Compound & Space group & Method & Result \\
\hline
Ni13Ga2 & P-1 & r²SCAN & states at the Fermi level per eV per atom of its element (Ni 3d) 1.06; states at the Fermi level per eV per atom of its element (Ga 4s) 0.068; states at the Fermi level per eV per atom of its element (Ga 4p) 0.20 \\
YbAgBi & P63mc & r2SCAN+rVV10 & nearest neighbours (Ag–Bi) 2.88 Å; nearest neighbours (Yb–Ag) 3.11 Å \\